Computed values

HSE06 hybrid DFT run on Li2TaNbRu2Ge2 [P-4m2] finished: calculated smallest valence-to-conduction band separation at the same k-point = 2.05 eV, calculated band gap in the presence of spin-orbit coupling = 1.02 eV, calculated min. direct gap (incl. SOC) = 1.94 eV
r2SCAN meta-GGA run on Er3Co2Ge4 [C2/m] (remark: 4f moments left out) finished: normalized volume derivative of the magnetic moment, (V/M)(dM/dV) = 2.14, modulus of hydrostatic compression = 103 GPa
r2SCAN+rVV10 run on monoclinic BiInSr2P [P21/m, No. 11] finished: main component V_zz of the EFG tensor at In = -12.8 ×10²¹ V/m², η of the EFG at In = 0.42, modulus of the indium nuclear quadrupole coupling e²Qq/h = 240 MHz, frequency of the uppermost In NQR line = 39.3 MHz, main component V_zz of the EFG tensor at Bi = -41.5 ×10²¹ V/m², η of the EFG at Bi = 0.07
r2SCAN meta-GGA run on tetragonal CoMnGe4 [I4/m, No. 87] finished: maximum ρλ over the transport axes = 32.5 ×10⁻¹⁶ Ω m², transport spin polarization P_t = 71 %